Computed values

Calculations on Li₂GeSeS₂ [Cmc2₁, #36] with DFT-r2SCAN yield a mean atomic volume of 22 Å3/atom.